crystal, symmetry, case, method, remark, result
inward transport of nitrogen atoms at the (110)-oriented tungsten surface, -, "the most weakly bound atom of an adsorbed layer of 10.5 N atoms/nm² (6 per cell), with the others left on the surface, from its most stable site up to 2.15 Å deep to that 2.15 to 4.3 Å deep", rev-vdW-DF2 + harmonic transition-state theory, not checked against measurements, log10 of the rate constant in s⁻¹ (200 °C) -9.2; log10 of the rate constant in s⁻¹ (300 °C) -5.3; log10 of the rate constant in s⁻¹ (400 °C) -2.6
clean Ta(110) single-crystal surface, -, "ordered monolayer of the thiol C6HF5S (R-SH → RS* + ½ H2, R = pentafluorophenyl), 3.72 molecules per nm², 2 per cell", optB88-vdW on rev-vdW-DF2 geometries, "not checked against measurements; a packing with broken molecules is lower, so the layer may not last", "reaction energy per molecule (from the uncoated surface and the gas, negative if favourable) -3.05 eV"
"N(CH3)2-precovered (3.6 nm⁻²), Al-terminated Al3Ta(110) with adsorbed AlH(CH3)2", -, 1.4 nm² cell, r²SCAN+rVV10//rev-vdW-DF2, the same calculation in rev-vdW-DF2 missed its lab check on clean surfaces, adsorption energy (negative if bound) -1.34 eV; change in adsorption energy from the clean surface (positive if weaker) 0.62 eV
Ge, -, "cobalt at a substitutional site (Co_Ge), at the measured lattice, charge 0, spin 1/2, about C3v symmetry, nucleus: Ge with 4 Ge at 2.44 to 2.45 Å, 6.17 Å from the atom with the most spin, mean of 3 alike", PBEsol on HSE06 geometries, another electronic state than HSE06's; may be spin-contaminated; the isotropic part lacks core polarization, isotropic ⁷³Ge hyperfine coupling a -14.7 MHz; axial ⁷³Ge hyperfine coupling b (A∥ = a + 2b) -0.55 MHz
β-Ga2O3, #12, "vacancy–hydrogen complex (V_Ga–H_i), on the Ga site with 4 O neighbours at a mean 1.84 Å, net spin 1 μB at charge +1 and 2 μB at charge 0, in a metastable form at charge +1", DD-r²SCAN, may be a broken-symmetry spin state; one charge is never the lowest (negative U); the spin is unsure; the host also self-traps holes; such values missed their lab check, vertical emission energy if radiative (hole capture at charge 0) 0.39 eV; vertical photoionization energy (hole release from charge +1) 3.18 eV
(001)-oriented ferroelectric PbTiO3 film (P4mm) sandwiched between short-circuited VN(001) electrodes, -, "16 cation planes thick, ending in TiO2 below and PbO above, rock-salt VN strained to fit the film, abrupt single-domain model, polarized away from the top interface", r²SCAN+rVV10, not checked against measurements, mean out-of-plane polar cation-anion offset in the bulk 0.41 Å
rutile GeO2, -, "germanium-site ruthenium (Ru_Ge), charge +1, spin 3/2, about D2h symmetry, nucleus: O with 3 Ge at 1.88 to 1.91 Å, 3.45 Å from the atom with the most spin, mean of 4 alike", HSE, -, net p spin on the atom (in its PAW sphere) 0.011 electrons
reaction Rh(acac)(cod)* → Rh(acac)* + cod* on Rh(100), -, "acac: acetylacetonate, cod: 1,5-cyclooctadiene", harmonic transition-state theory on r²SCAN+rVV10//rev-vdW-DF2, "the same calculation in rev-vdW-DF2 missed its lab check on barriers; only an estimate, as no saddle converged", "log10 of the forward rate constant in s⁻¹ (200 °C) -5.1; log10 of the forward rate constant in s⁻¹ (300 °C) -1.7; log10 of the forward rate constant in s⁻¹ (400 °C) 0.6; log10 of the backward rate constant in s⁻¹ (300 °C, per site at unit coverages) -3.3; log10 of the reaction probability per collision from the gas (300 °C) 0.0"
CH3NH2 adsorbed on Al-terminated Ni2Al3(10-11), -, -, RPBE//rev-vdW-DF2, the same calculation in rev-vdW-DF2 missed its lab check on binding energies, harmonic free energy of adsorption at 10 Pa (200 °C) 0.44 eV; harmonic free energy of adsorption at 10 Pa (300 °C) 0.68 eV; harmonic free energy of adsorption at 10 Pa (400 °C) 0.92 eV
ferroelectric Pca2_1 HfO2(001) film sandwiched between Mo(110) electrodes under short-circuit conditions, -, "8 cation planes thick, bcc Mo strained to fit the film, abrupt single-domain model, polarization counted from cubic fluorite, with 1 O removed for each outermost cation at its top interface", r²SCAN+rVV10, not checked against measurements, difference between the polarities in the two interfaces' mean electron barrier (polarized up minus down) -0.86 eV; voltage on the top electrode that makes both polarities equally stable (to first order) -0.44 V
O vacancy near the interface of amorphous SiO2 on single-layer MoS2, -, "5.1 Å into the amorphous SiO2 from interface 1, at a site bonded to 2 Si", HISS, one site in one model; a metastable level in HSE06; not converged with the cell's size; the same calculation in HSE06 missed its lab check, transition level above valence band of monolayer MoS2 (+2/+1) 0.84 eV
unmodified Cu2O (111) surface, -, "ordered monolayer of the carboxylic acid C7HF5O2 (R-COOH → RCOO* + H*, R = pentafluorophenyl, H* on a surface anion), 2.15 molecules per nm², 2 per cell", rev-vdW-DF2, "this kind of calculation missed its lab check; a non-stoichiometric surface may be more stable; protons moved, so the layer isn't quite the equation's product; includes a rearrangement of the surface", "monolayer thickness (from the uncoated surface's top atom to the molecules', not counting H) 7.1 Å"